{"formula": "amorphous InGaZnO₄ (a-InGaZnO₄)", "case": "O atom (bonded to 2 In and 1 Ga; 3.09 Å from the defect) at an O vacancy holding one H (charge +1; as H on metal; the missing O was bonded to 3 In and 1 Zn; nearest metals Zn at 1.8 Å, In at 2.2 Å, In at 2.3 Å, In at 2.5 Å and Zn at 3.0 Å)", "xc": "r²SCAN", "remark": "such values missed their lab check; a learned potential made the glass", "C_Q(¹⁷O) [MHz]": 4.61, "asymmetry η_Q of the quadrupole coupling tensor": 0.52}
{"formula": "non-crystalline In–Ga–Zn oxide with [In]:[Ga]:[Zn] = 1:1:4", "case": "O atom (bonded to 1 In, 1 Ga and 1 Zn; 3.12 Å from the defect) at an O vacancy holding one H (charge +1; as H on metal; the missing O was bonded to 1 In and 3 Zn; nearest metals Zn at 1.9 Å, Zn at 1.9 Å, Zn at 1.9 Å, In at 2.4 Å and Zn at 3.4 Å)", "xc": "HSE06 on r²SCAN geometries", "remark": "such values missed their lab check; a learned potential made the glass", "C_Q(¹⁷O) [MHz]": 5.42}
{"formula": "non-crystalline In–Ga–Zn oxide with [In]:[Ga]:[Zn] = 2:1:1", "case": "O atom (bonded to 2 In, 1 Ga and 1 Zn; 2.53 Å from the defect) at an O vacancy (charge +2; the missing O was bonded to 2 In and 2 Zn; nearest metals Zn at 1.8 Å, Zn at 2.1 Å, In at 2.3 Å, In at 2.7 Å and Ga at 3.3 Å)", "xc": "r²SCAN", "remark": "such values missed their lab check; a learned potential made the glass; includes a lasting rearrangement of the glass", "C_Q(¹⁷O) [MHz]": -1.71, "asymmetry η_Q of the quadrupole coupling tensor": 0.68}
{"formula": "amorphous Ga2O3", "case": "O atom (bonded to 3 Ga; 3.50 Å from the defect) at interstitial H (charge +1; as a hydroxyl; nearest metals Ga at 2.4 Å, Ga at 2.4 Å, Ga at 2.7 Å, Ga at 2.7 Å and Ga at 2.7 Å)", "xc": "HSE06 on r²SCAN geometries", "remark": "such values missed their lab check; a learned potential made the glass", "C_Q(¹⁷O) [MHz]": 6.15}
{"formula": "non-crystalline In–Ga–Zn oxide with [In]:[Ga]:[Zn] = 1:3:2", "case": "O atom (bonded to 1 Ga and 2 Zn; 3.14 Å from the defect) at an O vacancy (charge +2; the missing O was bonded to 1 In, 1 Ga and 1 Zn; nearest metals Zn at 2.4 Å, In at 2.5 Å, Ga at 2.8 Å, Zn at 3.1 Å and Zn at 3.3 Å)", "xc": "r²SCAN", "remark": "such values missed their lab check; a learned potential made the glass; the sign means little, as η is near 1", "C_Q(¹⁷O) [MHz]": -4.27, "asymmetry η_Q of the quadrupole coupling tensor": 1}
{"formula": "non-crystalline In–Ga–Zn oxide with [In]:[Ga]:[Zn] = 5:1:3", "case": "O atom (neighbours Ga at 1.82 Å (which has 4 O), Ga at 1.87 Å (3 O), Zn at 2.04 Å (5 O); 3.13 Å from the defect) at an O vacancy (charge 0; the missing O was bonded to 1 Ga and 2 Zn; nearest metals Ga at 1.6 Å, Zn at 1.7 Å, Zn at 1.8 Å, In at 3.0 Å and Ga at 3.4 Å)", "xc": "HSE06 on r²SCAN geometries", "remark": "such values missed their lab check; a learned potential made the glass", "C_Q(¹⁷O) [MHz]": 5.90, "asymmetry η_Q of the quadrupole coupling tensor": 0.21}
{"formula": "amorphous In-Zn oxide (In:Zn = 2:1)", "case": "O atom (bonded to 4 In; 3.38 Å from the defect) at interstitial H (charge +1; as a hydroxyl; nearest metals In at 2.4 Å, In at 2.7 Å, In at 2.8 Å, In at 2.9 Å and In at 3.3 Å)", "xc": "HSE06 on r²SCAN geometries", "remark": "such values missed their lab check; a learned potential made the glass; the sign means little, as η is near 1", "C_Q(¹⁷O) [MHz]": -3.10}
{"formula": "non-crystalline In–Ga–Zn oxide with [In]:[Ga]:[Zn] = 1:1:2", "case": "O atom (bonded to 1 In and 3 Zn; 2.80 Å from the defect) at interstitial H (charge -1; as H on metal; nearest metals Zn at 1.8 Å, In at 1.9 Å, Zn at 2.9 Å, Ga at 3.0 Å and Zn at 3.2 Å)", "xc": "LAK on r²SCAN geometries", "remark": "such values missed their lab check; a learned potential made the glass; usually not the lowest form at this charge; the sign means little, as η is near 1", "C_Q(¹⁷O) [MHz]": -3.61}
{"formula": "amorphous In-Ga oxide (In:Ga = 3:1)", "case": "O atom (bonded to 2 In and 1 Ga; to 3 In and 1 Ga without the defect; 2.13 Å from the defect) at an O vacancy holding one H (charge +1; as H on metal; the missing O was bonded to 4 In; nearest metals In at 2.1 Å, In at 2.2 Å, In at 2.3 Å, In at 3.0 Å and Ga at 3.3 Å)", "xc": "r²SCAN", "remark": "such values missed their lab check; a learned potential made the glass", "C_Q(¹⁷O) [MHz]": 3.31, "asymmetry η_Q of the quadrupole coupling tensor": 0.31}
{"formula": "Ga-Zn-O in the amorphous phase (Ga:Zn at. ratio 5:1)", "case": "O atom (bonded to 3 Ga at 1.85 to 1.91 Å), no defects, quench #2", "xc": "r²SCAN with semicore states", "remark": "such values missed their lab check; a learned potential made the glass", "C_Q(¹⁷O) [MHz]": 5.99}
{"formula": "amorphous In-Ga-Zn oxide (In:Ga:Zn = 4:2:3)", "case": "O atom (bonded to 2 In and 1 Ga; 3.87 Å from the defect) at an O vacancy holding one H (charge +1; as H on metal; the missing O was bonded to 1 In, 1 Ga and 2 Zn; nearest metals Ga at 1.7 Å, Zn at 2.1 Å, In at 2.5 Å, Zn at 2.8 Å and Zn at 3.5 Å)", "xc": "HSE06 on r²SCAN geometries", "remark": "such values missed their lab check; a learned potential made the glass", "C_Q(¹⁷O) [MHz]": -4.51}
{"formula": "amorphous In-Ga oxide (In:Ga = 1:5)", "case": "O atom (bonded to 1 In and 2 Ga; 2.68 Å from the defect) at an O vacancy holding one H (charge +1; as H on metal; the missing O was bonded to 3 Ga; nearest metals Ga at 1.8 Å, Ga at 2.2 Å, Ga at 2.3 Å, Ga at 2.8 Å and Ga at 3.4 Å)", "xc": "HSE06 on r²SCAN geometries", "remark": "such values missed their lab check; a learned potential made the glass", "C_Q(¹⁷O) [MHz]": 5.73}